DFT-PBEsol predicts that a (100) slab of Co$_{4}$Ni$_{3}$ (space group Immm) (3.6-Å-thick slab) has a computed band gap of 0.00 eV.